Calculated properties

crystal, space group, case, method, remark, result, measured
FeP4, C2221, -, DFT (r2SCAN), -, effective mass of electrons 0.61 mₑ, -
Ru5Mn3, I4/mmm, -, MACE-MPA-0 (machine-learned potential), not the ground state, V/N 13.3 Å^3/atom, -
PdAu2F5, C2/m, -, DFT-LDA, doubtful, DOS within ~0.2 eV of EF 0.329 states/eV per atom, -
monoclinic BaBiO3, C2/m, +1.5% uniaxial strain along [001], DFT-LDA, doubtful: the gap is so narrow that the bands may be crossed or inverted, theoretical band gap 0.11 eV, -
WHf2Si3C6, "P3m1, no. 156", -, DFT (r2SCAN), -, formation enthalpy -0.06 eV/atom, -
C3H3BrN2Se3, P21/m, -, rVV10, doubtful, directionally averaged hole effective mass (harmonic mean) 1.514 mₑ, -
Co5Pd3, R3m, -, r²SCAN+rVV10, -, net magnetic moment μ 1.35 μB/atom, -
HgCd7Se7Te, "P3m1, no. 156", -, hybrid DFT (HSE06), doubtful: it includes the strain energy of another functional's geometry, formation enthalpy -0.67 eV/atom, -
InFe5, "Cmmm, no. 65", -, vdW-DF-cx, -, net magnetic moment μ 1.95 μB/atom, -
Bi2Sn8AsP3, "Pm, no. 6", -, HSEsol+SOC, -, DOS within ~0.4 eV of EF 0.309 states/eV per atom, -
Ga2BiScO6, "P-3, no. 147", with the lattice vectors of YScGa2O6, DFT (r2SCAN), -, effective mass of electrons 1.04 mₑ, -
Co7Cu, "P-6m2, no. 187", -, SevenNet-l3i5 (machine-learned potential), -, Voigt–Reuss–Hill shear modulus 60.98 GPa; modulus of elasticity (Hill average) 163.6 GPa; elastic stiffness c11 264.1 GPa; elastic stiffness c12 165.8 GPa; elastic stiffness c13 93.21 GPa; elastic stiffness c33 314.9 GPa, -
C3H9ClSi, "P2_1/m, no. 11", -, r²SCAN+D3(BJ), -, effective mass of electrons 0.54 mₑ, -
AlMn2B2 MAB phase, -, parallel spins, DFT-LDA, -, net magnetic moment μ 0.00 μB/atom, -
Mg2PbSe2Te, "Immm, no. 71", -, DFT (r2SCAN), -, V/N 25.9 Å^3/atom, -
Mn2Sr3O5, "Cmmm, no. 65", -, DFT (r2SCAN), -, density ρ 5.349 g/cm3; mean distance to the closest neighbouring atom 2.136 Å; lattice parameter a 3.956 Å; length of lattice vector b 20.75 Å; lattice constant c 3.425 Å; mean distance d_avg of the 4 nearest atoms from the Mn site 1.968 Å, -
Fe2Pt5Ni3, C2/m, -1% uniaxial strain along [010], DFT (PBEsol), -, net magnetic moment μ 0.94 μB/atom, -
Ba3SrPb2O8, Amm2, -, DFT (r2SCAN), -, V/N 17.4 Å^3/atom, -
Pt9FeTi2, "P4/mmm, no. 123", -, hybrid DFT (HSE06), not the ground state, formation enthalpy -0.85 eV/atom, -
AuCaBa2, "Pmmn, no. 59", "(100) biaxial strain, ε∥ = -2.4%, ε⊥ = 0", DFT (r2SCAN), -, mean distance to the closest neighbouring atom 3.152 Å; minimum first-shell distance around Ca 2.940 Å; d_max from Ca to its first coordination shell 2.940 Å, -
Ga2Ir2Fe2TiZr, "I222, no. 23", -, PET-OMat-S (machine-learned potential), -, formation enthalpy -0.52 eV/atom, -
AmO2, Fm-3m, +2.25% biaxial strain in the (001) plane, hybrid DFT (HSE06), doubtful, theoretical band gap 0.59 eV, -
Co2Zn2Ni3, R3m, -, SevenNet-l3i5 (machine-learned potential), -, formation enthalpy -0.02 eV/atom, -
HfAgScS4, "Imma, no. 74", -, DFT (r2SCAN), -, formation enthalpy -1.64 eV/atom, -
NaCuMnSe2, Cm, -, hybrid DFT (HSE06), -, maximum local spin moment 4.387 μ_B, -
Al8Ru2Ni3Rh3, "P4mm, no. 99", -, PET-OMat-S (machine-learned potential), -, Voigt–Reuss–Hill shear modulus 95.45 GPa; modulus of elasticity (Hill average) 243.3 GPa; energy relative to the P4/mmm ordering with 50% unlike pairs -2.849 meV per atom; Poisson's ratio νH in the Hill approximation 0.274; polycrystalline longitudinal elastic wave velocity vl 6.519 km s⁻¹; transverse sound velocity vt of the polycrystalline aggregate 3.636 km s⁻¹, -
NiCoBa2Sb2, "P-6m2, no. 187", -, DFT (r2SCAN), doubtful, V/N 28.9 Å^3/atom, -
In5PdY3, "P-62m, no. 189", -, r²SCAN+SOC, -, DOS within ~0.2 eV of EF 0.288 states/eV per atom, -
AlGaIn5N7, "R3m, no. 160", -1% strain applied along the [0001] axis, hybrid DFT (HSE06), -, theoretical band gap 1.71 eV, -
C23H11F5Te2S2, "P-1, no. 2", -, HSE06+D3(BJ), -, theoretical band gap 2.27 eV, -
LiNbO3-type ZnSnO3, R3c, +2.4% uniaxial strain along [1-100], DSH, -, theoretical Eg^dir 3.951 eV, unstrained ZnSnO3 (R3c): band gap 3.4 eV
Pb3GaMn4, "R3, no. 146", with the lattice vectors of Mn4GaGe3, DFT (r2SCAN), -, DOS within ~0.2 eV of EF 0.464 states/eV per atom; spin polarization around the Fermi energy -45.99 %; maximum local spin moment 2.727 μ_B, -